Task: estimate the PBEsol result for WS3 (Pm-3m).
Answer: elastic tensor component C44 20.22 GPa, Hill-averaged Poisson ratio 0.324, longitudinal sound velocity v_l (polycrystalline) 5.838 km s⁻¹, v_t (polycrystal) 2.980 km s⁻¹ and Debye temperature (elastic) 340.1 K

Q: What does LDA give for zinc-blende SiGe (F-43m)?
A: The Hill shear modulus is 62.59 GPa, the VRH-averaged elastic modulus E is 151.1 GPa, the relative energy vs. the Pmm2 polymorph is 7.77 meV atom⁻¹, the Hill-averaged Poisson ratio is 0.207 and the empirically estimated Vickers hardness is 9.451 GPa.

Task: estimate the LDA result for Ti4ZnSnN2 (P-6m2) (-0.5% biaxial strain in the (0001) plane).
Answer: strain component in the direction normal to (0001) 0.417 %

Task: estimate the PBEsol result for GaAlAsSb (P3m1) (at 4 GPa).
Answer: a-axis lattice constant 4.080 Å, lattice parameter c 26.94 Å, calculated density 5.016 g/cc, mean distance to the closest neighbouring atom 2.478 Å, minimum distance from As to its nearest neighbors 2.417 Å and maximum first-shell As–neighbour separation r_max 2.469 Å